Calculated properties

amorphous phase of InGaZnO₄ (3 K/ps quench), O atom (neighbours Ga at 1.78 Å (which has 4 O), Zn at 1.92 Å (4 O), Zn at 1.95 Å (5 O); 2.55 Å from the defect) at an O vacancy holding one H (charge -1; as H on metal; the missing O was bonded to 2 In, 1 Ga and 1 Zn; nearest metals Zn at 1.7 Å, Ga at 1.7 Å, In at 2.0 Å, In at 2.3 Å and Zn at 3.2 Å) by DFT-r2SCAN (remark: not checked against measurements; a learned potential made the glass; it may ionize in a larger cell; metals trap two of the electrons, and in HSE06 such forms are almost never as stable as charge +1; without the cell's charged background, about 0.2 eV higher per unit of positive charge; with the core hole its sign may differ) => O 1s binding energy shift without final-state effects, relative to the O average in the defect-free film -0.74 eV, O 1s BE shift (initial state only, same atom, defective minus pristine) -0.72 eV
methylated amorphous SiO₂ as a model for SiOCH, with 2.8 Si–CH₃ nm⁻² and 1.4 OH nm⁻², reaction O-H* + MoO2Cl2 → O-MoO2Cl* + HCl at a full inhibitor layer of trimethoxy(propyl)silane (bound by Si(nPr)(OMe)3 + H* → SiC5H13O2* + CH4O; 0.7 per nm²), 1.45 nm² surface unit cell by r²SCAN+rVV10 (remark: one patch of a glass that a learned potential made; the slab may have a lower form) => H–Cl distance between the reacting atoms in the transition state 1.46 angstrom, Mo–O distance between the reacting atoms in the transition state 2.01 angstrom, O–H distance between the reacting atoms in the transition state 1.31 angstrom, Mo–Cl distance between the reacting atoms in the transition state 2.79 angstrom